With SOGGA, we obtain for TaVGe2Si2 (space group C2/m) an electronic density of states near the Fermi level (within about 0.2 eV) of 0.337 states/eV per atom.

With r2SCAN, we obtain for CdLa2Si (space group #47) an electronic density of states near the Fermi level (within about 0.2 eV) of 0.694 states/eV per atom, a direction-averaged Drude plasma frequency of 3.100 eV and a direction-averaged ρλ of 24.16 10⁻¹⁶ Ω m².

Calculations on Se4Te2W3 (space group #164) with PBEsol yield an electronic density of states near the Fermi level (within about 0.2 eV) of 0.311 states/eV per atom.

Calculations on CrB-type BNb ([001]–[010] shear strain: +1.5%) with rev-vdW-DF2 yield an electronic density of states near the Fermi level (within about 0.2 eV) of 0.241 states/eV per atom, an average Fermi velocity of 5.931 10⁵ m/s, an elastic strain energy of 1.506 meV/atom and a shear stress of 2.784 GPa.

With MS-PBEl, we obtain for SnTe3 (space group #123) (remark: doubtful) an electronic density of states near the Fermi level (within about 0.2 eV) of 0.511 states/eV per atom and an average Fermi velocity of 9.495 10⁵ m/s.

With BLYP, we obtain for CrIrTa2 (space group #123) an electronic density of states near the Fermi level (within about 0.2 eV) of 0.744 states/eV per atom and an average Fermi velocity of 3.670 10⁵ m/s.

Calculations on Cu3Sc (space group #225) (keeping the ScZn3 lattice) with HSE06 yield an electronic density of states near the Fermi level (within about 0.2 eV) of 0.571 states/eV per atom and an average Fermi velocity of 6.142 10⁵ m/s.

Calculations on NbIr5Al4 (space group P4/mmm) with r2SCAN yield an electronic density of states near the Fermi level (within about 0.2 eV) of 0.193 states/eV per atom.

Calculations on CoSnZn2 (space group #194) with mTASK yield an electronic density of states near the Fermi level (within about 0.2 eV) of 0.313 states/eV per atom.

With BEEF-vdW, we obtain for Ru2AgCu3 (space group Amm2) (at 1.5 GPa) an electronic density of states near the Fermi level (within about 0.2 eV) of 1.248 states/eV per atom.

Calculations on BHfRh2Ru (space group #123) with HSE06 yield an electronic density of states near the Fermi level (within about 0.2 eV) of 0.446 states/eV per atom.

With r2SCAN, we obtain for AlAuCuHf (space group #216) (keeping the HfIrCuAl lattice) an electronic density of states near the Fermi level (within about 0.2 eV) of 0.288 states/eV per atom, an average Fermi velocity of 7.794 10⁵ m/s, a direction-averaged Drude plasma frequency of 5.732 eV and a direction-averaged ρλ of 12.73 10⁻¹⁶ Ω m².

Calculations on MnP-type NiSi (space group #62) (+3% (001) biaxial strain) with optB86b-vdW yield an electronic density of states near the Fermi level (within about 0.2 eV) of 0.248 states/eV per atom, an elastic strain energy of 17.49 meV/atom and a mean in-plane stress σ_∥ (positive = tensile) of 7.502 GPa.

Calculations on TaIr2Cu (space group P4/mmm) with SG4 yield an electronic density of states near the Fermi level (within about 0.2 eV) of 0.191 states/eV per atom, an average Fermi velocity of 5.557 10⁵ m/s, a direction-averaged Drude plasma frequency of 3.535 eV, an intraband plasma frequency ω_p (E ∥ ab) of 3.664 eV, a c-axis unscreened plasma energy of 3.263 eV and a direction-averaged ρλ of 26.06 10⁻¹⁶ Ω m².

Calculations on Zr2TaC2N (space group I4/mmm) with PBEsol yield an electronic density of states near the Fermi level (within about 0.2 eV) of 0.285 states/eV per atom, a Hill-averaged shear modulus G_H of 189.8 GPa, a Hill-averaged Young's modulus of 462.4 GPa, an elastic stiffness constant C11 of 489.3 GPa, an elastic stiffness constant C12 of 194.0 GPa and an elastic stiffness constant C13 of 117.9 GPa.

Calculations on BaGaPdSr (space group #160) with r2SCAN+rVV10 yield an electronic density of states near the Fermi level (within about 0.2 eV) of 1.006 states/eV per atom and an average Fermi velocity of 3.163 10⁵ m/s.

With MS0, we obtain for BaSiZn3 (space group #107) an electronic density of states near the Fermi level (within about 0.2 eV) of 0.378 states/eV per atom.

Calculations on Ga7Pd (space group #225) with SG4 yield an electronic density of states near the Fermi level (within about 0.2 eV) of 0.405 states/eV per atom.

Calculations on NbPt (space group #123) with PBEsol yield an electronic density of states near the Fermi level (within about 0.2 eV) of 0.576 states/eV per atom, an average Fermi velocity of 6.309 10⁵ m/s, a Hill-averaged shear modulus G_H of 128.8 GPa, a Hill-averaged Young's modulus of 331.4 GPa, an elastic stiffness constant C11 of 475.6 GPa and an elastic stiffness constant C12 of 96.68 GPa.

With AM05, we obtain for Al2Fe3Ga (space group #123) (-2.4% (001) biaxial strain) an electronic density of states near the Fermi level (within about 0.2 eV) of 1.101 states/eV per atom, a spin polarization near E_F of -71.09 %, a max. atomic spin moment m_s of 0.777 Bohr magnetons, an elastic strain energy of 6.609 meV/atom and a mean in-plane stress σ_∥ (positive = tensile) of -7.019 GPa.

With HSE06, we obtain for BaCoNiSb2 (space group #119) (remark: doubtful: it relaxed to a cell whose proportions differ from the given one's by over 8%) an electronic density of states near the Fermi level (within about 0.2 eV) of 0.316 states/eV per atom, a spin polarization near E_F of -10.25 % and a max. atomic spin moment m_s of 1.964 Bohr magnetons.

Calculations on BAl3PSb3 (space group R3m) with PBEsol yield an electronic density of states near the Fermi level (within about 0.2 eV) of 0.092 states/eV per atom.

With PBEsol, we obtain for In4N3Sb (space group #156) an electronic density of states near the Fermi level (within about 0.2 eV) of 0.244 states/eV per atom.

With r2SCAN+SOC, we obtain for MoRu3Al2 (space group Cmmm) an electronic density of states near the Fermi level (within about 0.2 eV) of 0.322 states/eV per atom.

With PBEsol, we obtain for BaCu2GaGe (space group I-4m2) an electronic density of states near the Fermi level (within about 0.2 eV) of 0.557 states/eV per atom, a Hill-averaged shear modulus G_H of 27.54 GPa, a Hill-averaged Young's modulus of 71.71 GPa, an elastic stiffness constant C11 of 111.6 GPa, an elastic stiffness constant C12 of 22.00 GPa and an elastic stiffness constant C13 of 48.58 GPa.

Calculations on CGeSi6 (space group #160) (under an applied pressure of 5 GPa) with LDA yield an electronic density of states near the Fermi level (within about 0.2 eV) of 0.073 states/eV per atom.

Calculations on OP2Zr2 (space group #12) (-2% (100) biaxial strain) with SG4 yield an electronic density of states near the Fermi level (within about 0.2 eV) of 0.186 states/eV per atom, an elastic strain energy of 11.26 meV/atom and a mean in-plane stress σ_∥ (positive = tensile) of -5.027 GPa.

Calculations on Mo7Ti (space group #65) with HSE06 yield an electronic density of states near the Fermi level (within about 0.2 eV) of 0.363 states/eV per atom.

Calculations on GaNiV (space group #107) with LDA yield an electronic density of states near the Fermi level (within about 0.2 eV) of 0.700 states/eV per atom and an average Fermi velocity of 2.805 10⁵ m/s.

Calculations on CoSi2Zr2 (space group #12) (uniaxially strained by -1% along [100]) with rev-vdW-DF2 yield an electronic density of states near the Fermi level (within about 0.2 eV) of 0.713 states/eV per atom.

Calculations on Rh5Ti (space group #65) (under an applied pressure of 10 GPa) with LDA yield an electronic density of states near the Fermi level (within about 0.2 eV) of 0.992 states/eV per atom.

With MS2, we obtain for PdTa3 (space group #223) an electronic density of states near the Fermi level (within about 0.2 eV) of 1.048 states/eV per atom.